DFT results

We ran HSE06 on C on Al's site in wurtzite AlN [P63mc] (charge 0, spin 1/2, about Cs symmetry, nucleus: Al with 4 N at 1.87 to 2.00 Å, 3.08 Å from the atom with the most spin, mean of 2 alike) (remark: the isotropic part lacks core polarization) and found that its isotropic ²⁷Al HFCC is 20.1 MHz and its axial hyperfine coupling constant b of ²⁷Al with A∥ = a + 2b is 1.67 MHz.
When a silicon dopant on an aluminum site next to a vacancy on the aluminum sublattice in sapphire (Al$_2$O$_3$) (charge -1, spin 1/2, about C1 symmetry, nucleus: Al with 6 O at 1.84 to 1.99 Å, 1.99 Å from the atom with the most spin) is calculated with DD-PBE0 on HSE06 geometries (remark: the isotropic part lacks core polarization), the isotropic ²⁷Al HFCC is -12.3 MHz and the axial hyperfine coupling constant b of ²⁷Al with A∥ = a + 2b is 1.05 MHz.